Computed values

V-Fe compound V2Fe (I4/mmm), at the lattice parameters of V2Ru by r2SCAN meta-GGA (remark: doubtful) -> B0 134 GPa
Ti6NiAl (Pm-3), -0.5% biaxial strain in the (001) plane by DFT (PBEsol) -> atomic volume 15.2 Å^3/atom